Calculated properties

We ran LAK on r²SCAN geometries on O-site-doped InGaZnO4 (R3m, I/(I + O) = 1.56 at.%, N_I = 7.7×10²⁰ cm⁻³) (layered host with Ga and Zn in separate planes, neutral periodic dopants, site surrounded by 1 Ga and 3 Zn, undoped r2SCAN lattice kept, no SOC) (remark: the same calculation in HSE06 missed its lab check) and found that its calculated change in the band gap on doping (between the host-like band edges) is 0.027 eV.

We ran LAK on r²SCAN geometries on the F-43m AlSb host with tellurium incorporated at 3.12% of the antimony lattice positions (5.4×10²⁰ cm⁻³) (periodic dopant array, charge state q = 0, cell fixed to the undoped r2SCAN+rVV10 lattice, no SOC) (remark: the same calculation in HSE06 missed its lab check) and found that its calculated change in the band gap on doping (between the host-like band edges) is 0.004 eV.

We ran r2SCAN on In-site-doped InGaZnO4 (R3m, Ta/(Ta + In) = 4 at.%, N_Ta = 4.9×10²⁰ cm⁻³) (crystalline, separate Ga and Zn layers, periodic dopants (q = 0), undoped r2SCAN cell, w/o SOC) (remark: the same calculation in HSE06 missed its lab check) and found that its calculated change in the band gap on doping (between the host-like band edges) is -0.024 eV.

We ran HSE06 on r²SCAN geometries on SrTiO3 in the cubic Pm-3m structure with 12.5% of the Ti atoms replaced by Hf (2.1×10²¹ cm⁻³) (periodically repeated neutral dopants, lattice constants fixed at the undoped r2SCAN values, no SOC) (remark: this method missed its lab check; forms that distort the whole host were lower) and found that its calculated change in the band gap on doping (between the host-like band edges) is 0.117 eV.